Calculated properties

| formula | symmetry | case | method | density of states within about 0.4 eV of the Fermi level [states/eV per atom] |
|---|---|---|---|---|
| AgBaInMg<sub>2</sub> | I4mm, no. 107 | neutral missing In atom, 45-site supercell | HSE | 0.583 |